Computed values

| Crystal | Space group | Functional | Calculated band gap [eV] |
|---|---|---|---|
| SnP2O6 (tin(II) metaphosphate) | Pbca, no. 61 | HSE06 | 4.87 |